DFT results

rev-vdW-DF2//r2SCAN+rVV10 predicts that the reaction [C4H9S]* + MoCl5 → Cl* + [C4H9S]MoCl4 at a full inhibitor layer of butanethiol (bound by BuSH + F* → C4H9S* + HF; 4.2 per nm²), less one molecule per cell, on amorphous HfO2 slab terminated by 6.7 F per nm² (slab cell with a surface area of 1.19 nm²) (remark: not checked against measurements; one patch of a glass that a learned potential made; the slab has a lower form) has a ΔEr for forming the adsorbed products from the non-interacting reactants of -1.07 eV and an overall energy change of reaction from isolated reactants to isolated products of -0.25 eV.